compound	space group	case	functional	remark	result
F diffusion along the coincidence interface of Cu(111) with bcc Ta(110)	-	near-coincidence match 14:10, rotated through 10.2°, Ta layer strained in plane by 3.1% and -2.7%	r2SCAN	this method missed its lab check; an idealized interface	ΔE_seg (reference: most stable solute site in bulk Cu, negative = segregation favored) -1.65 eV
a-InGaZnO (In:Ga:Zn = 1:2:1)	-	Ga atom (bonded to 4 O at 1.82 to 1.89 Å) (the highest in coupling of 3 such), sample 6, generated by quenching, no defect introduced	HSE06 on r2SCAN geometries	such values missed their lab check; a learned potential made the glass	⁷¹Ga quadrupolar coupling constant C_Q 25.0 MHz
entrance-channel complex of the protolysis ZrCl4(g) + CH3CH(CH3)OH(g) → Zr(CH3CH(CH3)O)Cl3(g) + HCl(g)	-	multiplicity = 1	PBE0-D3(BJ)//ωB97X-D3(BJ)	not checked against measurements	298 K enthalpy referenced to the isolated reactants -82.1 kJ/mol
cubic Al4AsSb3	P-43m	Cr(Al) defect, atomically ordered alloy, each species in equilibrium with its pure elemental phase	HSE06	a hybrid suits this metal reservoir poorly; not checked against measurements	formation energy with the Fermi level at midgap 1.45 eV; thermodynamically stable charge state at EF = E_VBM + Eg/2 -1 e; defect formation energy at the valence band maximum (q = 0) 1.46 eV; defect formation energy at the valence band maximum (q = -1) 2.16 eV